{"formula": "ordered ZnSe0.25S0.75", "sg": "P-43m, #215", "case": "Cl at the S position, atomically ordered alloy", "xc": "HSE06", "nearest-neighbour Cl–Zn distance, charge state -1 [Å]": 2.30, "displacement of Cl from the lattice site in charge state -1 [Å]": 0.87}